Computed values

DFT (PBEsol) predicts that Tl2ClI (space group Amm2) has an electron effective mass of 0.32 m₀.
DFT (PBEsol) predicts that ordered Mg0.75Zn0.25O (space group #156) has an electron effective mass of 0.31 m₀.
GLLB-SC gives ordered NaBiS1.5Te0.5 (space group #8) an electron effective mass of 0.28 m₀.
DFT (PBEsol) predicts that trigonal F6Li2Zr (remark: doubtful) has an electron effective mass of 4.40 m₀.
DFT (PBEsol) predicts that Al8AsPSb6 (space group Amm2) (+3.6% shear strain between [001] and [100]) has an electron effective mass of 0.18 m₀.
rVV10 predicts that ordered Sn0.5Ge0.5S0.5Se0.5 (space group #6) ((001) in-plane biaxial strain of +3%, no out-of-plane cell relaxation) (remark: doubtful) has an electron effective mass of 0.28 m₀.
r2SCAN+rVV10 gives ordered Sn2.25Si0.75O4 (space group #21) ((001) biaxial strain, ε = -1.5%) an electron effective mass of 0.47 m₀.
DFT (PBEsol) predicts that beta-O7V2Zn2 has an electron effective mass of 1.34 m₀.
DFT (PBEsol) gives ordered Ge0.5Si0.5O2 (space group #216) an electron effective mass of 0.48 m₀.
r2SCAN meta-GGA predicts that GeHfO14Sc4Si2 (space group #8) (keeping the In4HfGeSi2O14 lattice) has an electron effective mass of 2.23 m₀.
DFT (PBE) gives Sn2ScNbO6 (space group P4/mmm) (remark: doubtful) an electron effective mass of 0.45 m₀.
DFT (PBEsol) gives a sheet of WSSe (+3% uniaxial strain in its plane, at right angles to a shortest lattice vector) an electron effective mass of 0.35 m₀.
BLYP+D3(BJ) predicts that ordered SnS1.5Se0.5 (space group #8) (remark: doubtful) has an electron effective mass of 0.33 m₀.
PW91 gives cubic O3PbZr (space group #221) an electron effective mass of 0.28 m₀.
DFT (PBEsol) predicts that GaN3Y2 (space group #156) has an electron effective mass of 0.22 m₀.
DFT (PBE) gives O6Si2Sn (space group #5) an electron effective mass of 0.64 m₀.
LDA+SOC gives ordered Hf0.5Zr0.5SSe (space group #156) ((0001) in-plane biaxial strain of +2.4%, no out-of-plane cell relaxation) an electron effective mass of 0.57 m₀.
rev-vdW-DF2 gives F3I (space group #36) (shear strain of +3% between the [001] and [010] directions) an electron effective mass of 3.01 m₀.
GFN1-xTB (tight binding) predicts that NaCl-type AgCl (+1.5% strain along the [110] axis, no transverse cell relaxation) has an electron effective mass of 0.76 m₀. In experiments on unstrained AgCl (Fm-3m), the electron mass is 0.43 m_e.
DFT (PBE) gives MgO (space group #186) (keeping the ZnO lattice) an electron effective mass of 0.34 m₀.
DFT (PBEsol) predicts that anatase TiO2 (space group I41/amd) has an electron effective mass of 0.56 m₀. Experimentally, it has an electron mass of 1 m_e (anatase, smallest effective mass, slightly oxygen-deficient).
DFT-LDA gives In3GaSe4 (space group P3m1) (-2% uniaxial strain along [11-20]) an electron effective mass of 0.06 m₀.
LAK predicts that AlBIn2N4 (space group #8) has an electron effective mass of 0.19 m₀.
DFT-LDA predicts that La2ZnSnO6 (space group R-3) has an electron effective mass of 0.52 m₀.